According to r²SCAN+rVV10, La2Zn3P4 (P63/mmc) has a ΔHf of -0.9 eV/atom.
At the r²SCAN+U level, monoclinic cupric tungstate (C2/c, monoclinic) (remark: not an altermagnet) shows a degree of spin polarisation of a current flowing in the best direction of 0.00 %, a maximum altermagnetic spin splitting of 0.00 eV and an average AM spin splitting of 0.000 eV.
At the r²SCAN level, monoclinic SrZnAl2S5 (P2_1, monoclinic) shows a ΔHf of -1.5 eV/atom.
According to r²SCAN+rVV10, tetragonal InGe2As (I-42d, tetragonal) has a total magnetic moment per atom of 0.0 μ_B/atom.